DFT results

r2SCAN+D3(BJ) run on rhombohedral Hg2Zn6S5Se3 (R3m, #160), Cl replacing Se (Cl(Se)) (site 1 of 3), 1 in 9 (remark: doubtful: it includes the strain energy of another functional's geometry) finished: substitution energy = 0.97 eV
DFT-HSE06 run on tetragonal LaFeIn5 (P4/mmm, #123), Mg replacing In (Mg(In)) (12-fold site), 1 in 20 (remark: not the ground state; doubtful: it includes the strain energy of another functional's geometry) finished: substitution energy = -0.11 eV
r2SCAN+SOC run on hexagonal InSn (P-6m2, #187), Pb replacing In (Pb(In)), 1 in 18 (remark: doubtful: it includes the strain energy of another functional's geometry) finished: substitution energy = 0.05 eV
DFT (LDA) run on tetragonal IrIn8O8 (I4/mmm, #139), Pb replacing In (Pb(In)) (site 2 of 2), 1 in 16 (remark: doubtful: it includes the strain energy of another functional's geometry) finished: substitution energy = 0.08 eV
OFR2 run on hcp Ag (P63/mmc), Pd substituting for Ag, 1 in 36 (remark: doubtful: it includes the strain energy of another functional's geometry) finished: substitution energy = -0.13 eV
r2SCAN+D3(BJ) run on 1T'-TaTe2 (C2/m), Ti substituting for Ta (site 1 of 2), 1 in 9 finished: substitution energy = -0.86 eV
rMS-RPBEl run on tetragonal Ta3W4Cr (P4/mmm, #123), Mo replacing Cr (Mo(Cr)), 1 in 4 (remark: doubtful: it includes the strain energy of another functional's geometry) finished: substitution energy = -0.46 eV
PET-OMat-S (machine-learned potential) run on Hf2TaSSe5, Nb substituting for Ta in a sheet, 1 in 5 (remark: doubtful: the cells may differ in a second way, such as a distortion that only some of them made, so their differences needn't come from the stated change) finished: substitution energy = -0.12 eV
DFT-r2SCAN run on tetragonal NaBa2O6I (I4/mmm, #139), S replacing O (S(O)), 1 in 18 (remark: doubtful) finished: substitution energy = 3.38 eV
MACE-MPA-0 (machine-learned potential) run on cubic HfZrFe4 (F-43m, #216), Mn replacing Fe (Mn(Fe)), 1 in 16 finished: substitution energy = 0.18 eV
r2SCAN+SOC run on rhombohedral AgCu2Al4 (R-3m, #166), Hg replacing Al (Hg(Al)) (next to 12 Al), 1 in 16 (remark: doubtful: it includes the strain energy of another functional's geometry) finished: substitution energy = 0.70 eV
PET-OMAD-S+D3(BJ) (machine-learned potential) run on TaFe2Al (P4/mmm), Pb substituting for Al, 1 in 8 finished: substitution energy = 3.04 eV
MS0 run on Cu2ZnSnS4 (I-42m), Pd substituting for Sn, 1 in 4 (remark: doubtful: it includes the strain energy of another functional's geometry) finished: substitution energy = 1.55 eV
PET-OMAD-S (machine-learned potential) run on orthorhombic MgIrP (Pnma, #62), Zn replacing Mg (Zn(Mg)), 1 in 8 finished: substitution energy = 1.06 eV
PET-OMat-S (machine-learned potential) run on A15 V3Ir (Pm-3n), Ge substituting for Ir, 1 in 8 finished: substitution energy = 0.78 eV
DFT-PBEsol run on hexagonal LaPt4Zn6 (P-6m2, #187), Au replacing Zn (Au(Zn)) (11-fold site), 1 in 18 finished: substitution energy = 0.65 eV
DFT-HSE06 run on trigonal BaY2S3 (P-3m1, #164), Sc replacing Y (Sc(Y)), 1 in 8 finished: substitution energy = 0.64 eV
vdW-DF3-opt1 run on hexagonal Hf3Ti7Ga3Sb3 (P-62m, #189), As replacing Sb (As(Sb)), 1 in 6 finished: substitution energy = -1.10 eV
DFT-PBEsol run on orthorhombic Zn3Ga2Ge3N8 (Cmm2, #35), Pb replacing Ga (Pb(Ga)) (site 1 of 2), 1 in 4 finished: substitution energy = 3.51 eV
DFT-r2SCAN run on cubic indium monotelluride (InTe) (Fm-3m, #225), I replacing Te (I(Te)), 1 in 16 (remark: doubtful) finished: substitution energy = 0.13 eV
r2SCAN+SOC run on alpha-NbPd3, Re replacing Nb (Re(Nb)), 1 in 9 (remark: doubtful: it includes the strain energy of another functional's geometry) finished: substitution energy = 2.49 eV
PET-OMat-S (machine-learned potential) run on orthorhombic Ti2Cr2GaS8 (Imm2, #44), P replacing S (P(S)) (next to 2 Cr, 1 Ga and 1 Ti), 1 in 16 finished: substitution energy = 1.11 eV
DFT-PBEsol run on tetragonal dicobalt boride (Co2B) (I4/mcm, #140), Pd replacing Co (Pd(Co)), 1 in 16 finished: substitution energy = 0.92 eV
OFR2 run on cubic Ti3AlC (Pm-3m, #221), vanadium replacing Ti, 1 in 24 (remark: doubtful: it includes the strain energy of another functional's geometry) finished: substitution energy = 0.74 eV